Simulation summary

With r2SCAN+D3(BJ), we obtain for Cu2WP2Cl2 [Fmm2] an a-axis lattice constant of 7.473 Å, a lattice constant b of 7.946 Å, a lattice parameter c of 10.26 Å, a D_calc of 4.840 g/cm³, an average nearest-neighbour interatomic distance of 2.264 Å and an average layer spacing d_avg of 5.128 Å.
Calculations on a (010) surface slab of MnNb (film thickness ~11 Å, {110}-oriented with respect to the parent cubic axes, Cr in place of the outermost Mn) with DFT (PBEsol) yield an E_vac − EF of 4.65 eV.
Calculations on ordered Hf0.5Ti0.5S2 [Cmmm, No. 65] with DFT (r2SCAN) yield a theoretical Eg of 0.17 eV.
Calculations on Sn substituting for Ga in LuGaAl2O6 [R3] (1 in 4) with DFT (PBE) (remark: doubtful) yield a substitution energy E_sub of 2.54 eV.
Calculations on HfSnS4 [I-4m2] with DFT (PBEsol) yield a volume per atom of 25.7 A^3/atom.
With DFT-LDA, we obtain for a nanosheet of NbS4W [Cm, No. 8] (number of layers: 1) an E_vac − EF of 6.12 eV.
Calculations on Al replacing Ge (site 5 of 15) in ordered Sn0.0625Ge0.9375 [P3m1, No. 156] (1 of 45 replaced) with r2SCAN+D3(BJ) (remark: doubtful: it includes the strain energy of another functional's geometry) yield a substitution energy E_sub of 0.17 eV.
With MACE-MPA-0 (machine-learned potential), we obtain for a (001) slab of protactinium dicarbide [I4/mmm, No. 139] (15.2 Å thick layer) an E_surf of 1.87 J/m2.
With PBE+D3, we obtain for a (100) slab of calcium diazenide [I4/mmm, No. 139] (9.0 Å thick layer) a DOS near EF (about ±0.2 eV) of 0.586 states/eV per atom.
With MS2, we obtain for As replacing Si (site 2 of 2) in Ge5Si [P3m1, No. 156] (1 of 6 replaced) (remark: doubtful: it includes the strain energy of another functional's geometry) a substitution energy E_sub of 0.45 eV.
With DFT (PBE), we obtain for CInTi2 MAX phase a volume per atom of 15.2 A^3/atom.
With DFT (PBE), we obtain for a (010) slab of CdO3Zn2 [Imm2, No. 44] (15.3 Å thick layer) an E_surf of 0.82 J/m2.
Calculations on the (0001) surface of rhombohedral Sb [R-3m] (11.0 Å film) with DFT (PBE) (remark: doubtful: it includes the strain energy of another functional's geometry) yield an E_surf of 0.17 J/m2.
Calculations on a sheet of WMoSe2Te2 [Pmn21] (3 layers) with r2SCAN+D3(BJ) yield an average nearest-neighbour interatomic distance of 2.614 Å, a thickness d from the bottommost to the topmost atom of 17.50 Å and an average layer spacing d_avg of 6.790 Å.
Calculations on Sb substituting for S (3-fold site) in Bi2S3 [R-3m] (4.76% Sb) with r2SCAN+rVV10 yield a net spin magnetic moment per cell of 0.992 μ_B and a highest spin magnetic moment among all atomic sites of 0.156 μ_B.
Calculations on a (10-10) slab of Hf2N6Ta3Zr [P-62m, No. 189] (9.2 Å thick layer) with PET-OMat-S (machine-learned potential) yield an E_surf of 2.12 J/m2.